crystal	symmetry	case	experiment	functional	remark	calculated bandgap [eV]
2H-Si<sub>0.5</sub>Ge<sub>0.5</sub>	-	pressurized to 6 GPa	Si0.5Ge0.5 (alloy, amorphous): optical gap 1.45 eV (film, hydrogenated a-Si,Ge:H, about 50 at.% Ge, glow discharge, Tauc plot)	DFT (LDA)	-	0.22
LiYSe2	I41/amd	on the lattice of LiYS2	-	r²SCANh	-	2.18
SrMg2Sb2O8	R-3	on the lattice of SrMg2P2O8	-	r²SCAN+D3(BJ)	-	3.03
CaBeAsH	P3m1	using the SrBeAsH cell parameters	-	hybrid DFT (HSE06)	-	2.13
Ni2Si	P4/nmm	-	Ni2Si (Pnma): band gap 0 eV (metallic, no gap)	MN12-SX	-	0.00
SbGa2Al3As6	P3m1	-	-	hybrid DFT (HSE06)	-	0.25
YAu2Si2	I4/mmm	-	-	HISS	-	0.00
La<sub>6</sub>MoO<sub>12</sub> (lanthanum molybdenum oxide)	R-3	(10-10) biaxial strain, ε = +1.5%	-	HSEsol	-	3.73
Ga<sub>2</sub>Al<sub>3</sub>P<sub>4</sub>As	Imm2	-	-	DFT (LDA)	-	1.35
Ag<sub>2</sub>TaAsO<sub>6</sub>	P-1	-	-	hybrid DFT (HSE06)	-	3.23
PdPtGe2	Pmn21	-	-	rSCAN	-	0.00
Co<sub>3</sub>CuAl<sub>2</sub> intermetallic	P4mm	(001) biaxial strain, ε = -3%	-	hybrid DFT (HSE06)	doubtful: the cell isn't fully relaxed	0.00
ordered Al<sub>0.5</sub>Ga<sub>1.5</sub>Se<sub>3</sub>	P1	using the AlGa<sub>3</sub>S<sub>6</sub> cell parameters	-	B3LYP	-	2.37
AgIn2PSe2	I-4m2	+1% biaxial strain in the (001) plane, other dimensions held	-	DFT (LDA)	-	0.00
Sn<sub>2</sub>Te<sub>2</sub>S	C2/m	-	-	DFT (LDA)	-	0.00
Ga<sub>5</sub>C<sub>3</sub>N	P6<sub>3</sub>mc	-	-	DFT (r2SCAN)	-	0.63